Sn2TaSe4Te2 [C2/m] by HISS → density of states within about 0.2 eV of the Fermi level 0.299 states/eV per atom
LaYGaSn [Amm2] by DFT-r2SCAN → density of states within about 0.2 eV of the Fermi level 0.764 states/eV per atom, mean Fermi velocity 2.926 10⁵ m/s, Drude plasma energy (mean over directions) 2.912 eV, resistivity times mean free path, ρλ (mean over directions) 20.96 10⁻¹⁶ Ω m²